First-principles data

According to PBEsol+SOC, Ba₃CaFe₂O₉ (P-3m1, no. 164) has a max. atomic spin moment ms of 2.215 μ_B and a maximum absolute m_orb over all atomic sites of 0.002 μ_B. At the DFT-LDA level, a neutral gallium-on-arsenic antisite defect in ordered GaP₀.₅As₀.₂₅Sb₀.₂₅ (Pm, no. 6) (32-atom cell) shows a max. atomic spin moment ms of 0.001 μ_B.